DFT results

LAK predicts that wolframite-type indium orthoniobate (sheared by +4.5% between the [100] and [010] axes) has a computed band gap E_g of 4.02 eV.
GGA-PBEsol gives SnF3 in Fm-3m, cubic (remark: without LO-TO splitting) a highest phonon wavenumber at q = 0 (without LO–TO splitting) of 534 1/cm.